Simulation summary

Crystal & Space group & Functional & Result & measured \\
\hline
C$_{14}$H$_6$K$_2$O$_{18}$Tb$_2$ & P$\bar{1}$ & r²SCAN+rVV10 & electron effective mass m$_e$* along the a direction 1.5 m0 & - \\
Ag$_2$Br$_6$Te & R$\bar{3}$ & r²SCAN+rVV10 & in-plane electron effective mass m*$_{ab}$ 3.3 m0; electron effective mass along the c axis 1.4 m0 & - \\
InS & C2/m & r²SCAN+rVV10 & m$_n$* at 2° to the bc-plane normal 0.20 m0; electron effective mass m$_e$* along the b direction 0.45 m0; m$_e$* at 2° from c 0.49 m0 & InS (orthorhombic, Pnnm): electron mass = 0.4 m_e \\
AlMn$_2$O$_4$ & Pnma & r²SCAN+U & electron effective mass along the c axis 0.78 m0; electron effective mass m$_e$* along the b direction 1.7 m0; electron effective mass m$_e$* along the a direction 12 m0 & - \\
Al10Ge2O19 & Cmc21 & r²SCAN & electron effective mass along the c axis 0.54 m0; electron effective mass m$_e$* along the a direction 0.55 m0; electron effective mass m$_e$* along the b direction 2.1 m0 & - \\
CsO$_6$U$_2$ & Imma & r²SCAN+U & electron effective mass m$_e$* along the b direction 11 m0 & - \\
PaPbRbS$_4$ & Imma & r²SCAN+rVV10 & electron effective mass m$_e$* along the a direction 2.3 m0; electron effective mass m$_e$* along the b direction 15 m0; electron effective mass along the c axis 26 m0 & - \\
(NH4)2Mg3(SO4)3(OH)2·2H2O & Cmc21 & r²SCAN+rVV10 & electron effective mass m$_e$* along the b direction 0.51 m0; electron effective mass along the c axis 0.51 m0; electron effective mass m$_e$* along the a direction 0.52 m0 & - \\